Simulation summary

LDA predicts that ScAlO3 [C2/m] (-0.75% biaxial strain in the (001) plane) has a first-shell O bond distance (max.) of 2.254 Å and a strain perpendicular to the (001) plane of 0.539 %. PBE predicts that MgZnO<sub>2</sub> [No. 8] (+1.5% [100] uniaxial strain) has a first-shell O bond distance (max.) of 2.028 Å and an average lateral strain of -0.476 %. LDA predicts that SnSi<sub>2</sub>O<sub>6</sub> [No. 21] (+2% [010] uniaxial strain) has a first-shell O bond distance (max.) of 1.606 Å and an average lateral strain of -0.665 %. PBEsol predicts that Fe<sub>3</sub>NiO<sub>4</sub> [No. 47] ((001)-plane biaxial strain: +2%) has a first-shell O bond distance (max.) of 2.157 Å and a strain perpendicular to the (001) plane of -3.622 %. PBEsol gives Ta3NbO10 [Pm] (at 20 GPa) a first-shell O bond distance (max.) of 2.148 Å and a relative volume variation of -7.748 %. LDA predicts that HMnO<sub>2</sub> [No. 14] (+3% [100] uniaxial strain) has a first-shell O bond distance (max.) of 1.258 Å and an average lateral strain of -0.850 %. PBEsol gives Mg<sub>2</sub>Zn<sub>3</sub>O<sub>5</sub> [No. 44] (-1.5% [100] uniaxial strain) a first-shell O bond distance (max.) of 1.979 Å and an average lateral strain of 0.546 %. PBEsol predicts that TiSi<sub>2</sub>O<sub>6</sub> [No. 5] ((100)-plane biaxial strain: +1%) has a first-shell O bond distance (max.) of 1.806 Å.